DFT results

## isolated Cl⁰–Br⁰ atom pair, lowest electronic state found, relative to the separated-atom limit
scalar-relativistic CCSD(T) results
remark: not checked against measurements
two-body interaction energy at 0.4 Å separation: 2168.3 eV
two-body interaction energy at 0.45 Å separation: 1602.5 eV
two-body interaction energy at 0.5 Å separation: 1174.0 eV
two-body interaction energy at 0.6 Å separation: 651.7 eV
two-body interaction energy at 0.7 Å separation: 395.9 eV
two-body interaction energy at 0.8 Å separation: 256.9 eV

## isolated Lu⁰–Bi⁰ atom pair, lowest electronic state found, relative to the separated-atom limit
scalar-relativistic CCSD(T) results
remark: not checked against measurements; lacks spin-orbit coupling, which matters here
two-body interaction energy at 2 Å separation: 4.285 eV
two-body interaction energy at 2.2 Å separation: 0.345 eV
two-body interaction energy at 2.4 Å separation: -1.386 eV
two-body interaction energy at 2.6 Å separation: -1.929 eV

## isolated C⁰–Ne⁰ atom pair, lowest electronic state found, relative to the separated-atom limit
scalar-relativistic MP2 results
remark: not checked against measurements
two-body interaction energy at 0.3 Å separation: 670.1 eV
two-body interaction energy at 0.35 Å separation: 477.7 eV
two-body interaction energy at 0.4 Å separation: 342.1 eV
two-body interaction energy at 0.45 Å separation: 246.1 eV
two-body interaction energy at 0.5 Å separation: 178.4 eV
two-body interaction energy at 0.6 Å separation: 96.55 eV

## isolated Cr⁰–Cs⁰ atom pair, lowest electronic state found, relative to the separated-atom limit
scalar-relativistic LDA results
remark: not checked against measurements
two-body interaction energy at 2.2 Å separation: 0.734 eV
two-body interaction energy at 2.4 Å separation: -0.086 eV
two-body interaction energy at 2.6 Å separation: -0.559 eV
two-body interaction energy at 2.8 Å separation: -0.837 eV
two-body interaction energy at 3 Å separation: -0.982 eV